Simulation summary

ScWB2 [Amm2]; DFT (r2SCAN); average volume per atom: 11 Å³/atom
monoclinic CoNi2 [C2/m]; PET-OMat-S (machine-learned potential); average volume per atom: 11 Å³/atom